HSE06 hybrid DFT predicts that orthorhombic CuLiS [Pnma, No. 62] has a calculated minimum direct band gap of 2.05 eV.